DFT results

compound & space group & system & functional & remark & γ$_{surf}$ [J/m2] \\
\hline
(110)-oriented Ag$_{2}$MgSe$_{4}$Te surface & Imma & 5.6 Å film & BLYP & doubtful: it includes the strain energy of another functional's geometry & 0.02 \\
PdAuIn2 & P-3m1 & (10-10) surface, 3.6 Å film & DFT-r2SCAN & - & 0.81 \\
Ti$_{3}$RuPd$_{4}$ intermetallic & P4/mmm & (110) slab, 4.5 Å film & DFT-r2SCAN & - & 1.80 \\
Cd4ZnO5 & R3m & (11-20) surface, 5.2 Å film & DFT-HSE06 & doubtful: it includes the strain energy of another functional's geometry & 0.78 \\
Cs$_2$TiBr$_5$I & I4mm, tetragonal & (100) surface, 11.5 Å thick & DFT-HSE06 & - & 0.07 \\
cesium zinc iodide CsZnI$_{3}$ & C2/m & (001) slab, 12.3 Å film & PET-OMAD-S (machine-learned potential) & - & 0.03 \\
Ti$_{5}$AlPb$_{2}$ intermetallic & I4/mcm & (101) slab, 6.9 Å film & DFT-PBEsol & - & 1.72 \\
Mn$_{4}$FePtNi$_{4}$ intermetallic & P4mm & (110) slab, 4.1 Å film & DFT-r2SCAN & - & 1.93 \\
Y$_{4}$RuCu$_{2}$Zn intermetallic & R$\bar{3}$m & (11$\bar{2}$0) slab, 9.7 Å film & DFT-HSE06 & doubtful: it includes the strain energy of another functional's geometry & 1.13 \\
HfIrCoIn intermetallic & F$\bar{4}$3m & (110) slab, 6.7 Å film & HSEsol & doubtful: it includes the strain energy of another functional's geometry & 2.17 \\
(11$\bar{2}$0)-oriented Al$_{2}$In$_{2}$N$_{3}$P surface & P3m1 & 6.8 Å film & DFT-HSE06 & doubtful: it includes the strain energy of another functional's geometry & 0.41 \\
MnRhCoGa intermetallic & F$\bar{4}$3m & (110) slab, 6.2 Å film & DFT-HSE06 & doubtful: it includes the strain energy of another functional's geometry & 1.61 \\
Zr$_{2}$PtNi$_{2}$ intermetallic & P4/mbm & (100) slab, 10.3 Å film & vdW-DF3-opt1 & doubtful: it includes the strain energy of another functional's geometry & 2.37 \\
ScTiCu4Al2 & I41/amd & (110) surface, 6.4 Å film & MACE-MPA-0 (machine-learned potential) & - & 1.52 \\
Tl2S2Te & Cmc21 & (110) surface, 11.9 Å film & DFT-PBEsol & - & 0.24 \\
(11$\bar{2}$0)-oriented ordered Ta$_{0.5}$Nb$_{0.5}$N surface & P$\bar{6}$m2 & 7.3 Å film & MACE-MPA-0 (machine-learned potential) & - & 2.57 \\
BaMgO2 & P4/nmm & (100) surface, 9.8 Å film & MACE-MPA-0 (machine-learned potential) & - & 0.86 \\
SrNiCu$_{2}$ intermetallic & R$\bar{3}$m & (10$\bar{1}$0) slab, 3.6 Å film & r²SCAN+rVV10 & - & 1.53 \\
Hf2Mo3Si4 & P21/c & (010) surface, 10.0 Å film & HSEsol & doubtful: it includes the strain energy of another functional's geometry & 2.59 \\
CoNi$_{2}$Zn intermetallic & P4/mmm & (110) slab, 7.1 Å film & optPBE-vdW & doubtful: it includes the strain energy of another functional's geometry & 1.95 \\
Co$_{4}$Ni$_{8}$Cu intermetallic & C2/m & (100) slab, 7.7 Å film & DFT-PBEsol & - & 2.91 \\
MgVCo2 & P4/mmm & (110) surface, 6.1 Å film & PET-OMat-S (machine-learned potential) & - & 1.91 \\
Ca$_{2}$VIr$_{3}$ intermetallic & P6$_{3}$/mmc & (10$\bar{1}$0) slab, 4.7 Å film & PET-OMAD-S (machine-learned potential) & - & 1.52 \\
Y$_{3}$Cu$_{2}$Al intermetallic & P4/mmm & (110) slab, 4.9 Å film & DFT-HSE06 & doubtful: it includes the strain energy of another functional's geometry & 1.14 \\